First-principles data

We ran RPBE//r2SCAN+rVV10 on the etch step (*O)3Si(OSi(CH3)3) + HF(g) + HF(g) → (*O)3SiF + HF(g) + Si(CH3)3(OH)(g) (HF replacing OSi(CH3)3, with a second HF as the proton's relay) on amorphous SiO2 with 2.1 OSiMe3 and 2.1 OH per nm² (at the Si that starts bonded to O at 1.59, O at 1.61, O at 1.65 and O at 1.65 Å, whose 1.59 Å bond breaks, 1.45 nm² cell) (remark: not checked against measurements; one patch of a glass that a learned potential made; one site of one small amorphous model) and found that its co-adsorption energy of both molecules before reaction (negative if bound) is -0.04 eV.